compound; case; theory; work function [eV]
hafnium zirconium tantalum selenide HfZrTa2Se8; freestanding sheet; r²SCAN; 4.96